Computed values

GeS2 (P-3m1) | HSE06+D3 | calculated E_gap 1.32 eV [experiment: GeS2 (phase not stated): band gap 3.4 eV]
Dy₂EuN₆Ta₂W (No. 63) | HSE06 (remark: 4f levels left out) | calculated E_gap 0.00 eV
Ba₃Hg₃Sb₄ (No. 220) | r2SCAN | calculated E_gap 0.20 eV
hexagonal delafossite copper scandium oxide | HSE06 | calculated E_gap 3.66 eV [experiment: CuScO2 (phase not stated): optical gap 3.3 eV]
B₄Ir₂Rh₃Sr₂ (No. 65) | r2SCAN | calculated E_gap 0.00 eV
Ac₄CIIrSe (No. 12) | r2SCAN | calculated E_gap 0.00 eV
Zn2PtO3 (P-4m2) | HSE06 | calculated E_gap 0.26 eV
Ge₃O₁₂Pb₄Ti (No. 166) | r2SCAN | calculated E_gap 1.62 eV
double perovskite barium magnesium tungstate | DD-RSH-CAM with spin-orbit coupling | calculated E_gap 5.51 eV
LuNaO₆Rb₃Ta (No. 5) | r2SCANh | calculated E_gap 5.15 eV
BaIn₄Se₇ (No. 7) | r2SCAN | calculated E_gap 1.68 eV
CuLiO₂ (No. 176) | r2SCAN+U | calculated E_gap 1.28 eV